Computed values

Formula & System & Theory & Remark & Result \\
\hline
gas-phase silylation reaction In(CH$_{3}$)$_{3}$ + Si$_{2}$Cl$_{6}$ → In(SiCl$_{3}$)(CH$_{3}$)$_{2}$ + SiCl$_{3}$CH$_{3}$ & - & ωB97X-D3(BJ) & - & length of the reacting In–C bond in the first reactant 2.15 angstrom; first-reactant Mayer bond order for the In–C bond that undergoes reaction 1.03; Hirshfeld charge q_In in reactant 1 0.60 e; length of the reacting Si–Si bond in the second reactant 2.31 angstrom; Si–Si Mayer BO (reacting bond of reactant 2) 0.90; Si Hirshfeld charge (reaction site, second reactant) 0.24 e \\
2-atom antimony cluster adsorbed on the α-cristobalite SiO$_{2}$(101) surface bearing 2.4 trimethylsiloxy and 2.4 OH groups per nm² & no reaction with the surface & rev-vdW-DF2 & the same calculation in r2SCAN+rVV10 missed its lab check; may include a change of the surface itself; an atom lies within the surface & energy difference between heaped or upright and flat-lying structures (former minus latter) -0.03 eV \\